{"formula": "TiMnFePt", "sg": "F-43m", "xc": "DFT (PBEsol)", "enthalpy of formation [eV/atom]": -0.4}
{"formula": "PbZnSnS3", "sg": "P3m1", "xc": "PET-OMAD-S (machine-learned potential)", "enthalpy of formation [eV/atom]": -0.5}
{"formula": "ZrTaSnS6", "sg": "Cm", "xc": "HSE06 hybrid DFT", "remark": "doubtful: it includes the strain energy of another functional's geometry", "enthalpy of formation [eV/atom]": -1.1}
{"formula": "Ta3Co4Ag", "sg": "P3m1", "xc": "r2SCAN meta-GGA", "remark": "doubtful: it includes the strain energy of another functional's geometry", "enthalpy of formation [eV/atom]": 0.3}
{"formula": "C8H4I2O2", "sg": "C2/c", "xc": "r2SCAN+D3(BJ)-ATM", "remark": "doubtful: it includes the strain energy of another functional's geometry", "enthalpy of formation [eV/atom]": -0.1}
{"formula": "Sc2GeTe", "sg": "P-3m1", "xc": "DFT (PBEsol)", "enthalpy of formation [eV/atom]": -0.9}
{"formula": "Ta4VCo5", "sg": "P4/mmm", "xc": "MACE-MPA-0 (machine-learned potential)", "enthalpy of formation [eV/atom]": -0.1}
{"formula": "CaCu6As2", "sg": "P4/mmm", "xc": "mBEEF", "remark": "doubtful: it includes the strain energy of another functional's geometry", "enthalpy of formation [eV/atom]": -0.3}